DFT results

[RPBE on r2SCAN geometries] cubic ruthenium monosilicide (RuSi) (Pm-3m), slip by 1/2[1-11] on the (110) plane (remark: not checked against measurements): γ-surface energy at the full slip vector, atoms relaxed only perpendicular to the slip plane = 1343 mJ/m²